* niobium monocarbide in Fm-3m, #225, Cl interstitial, lowest-energy site, Cl kicks out C and occupies its site, Cl coordinated by 6 Nb and 6 C, host C displaced off-lattice: r2SCAN meta-GGA Cl vibrational energy ħω (lowest of three modes, frozen host lattice) 37 meV, second-lowest of the three local vibrational mode energies of Cl (host atoms fixed) 38 meV, ħω_max of the three Cl modes (fixed host) 41 meV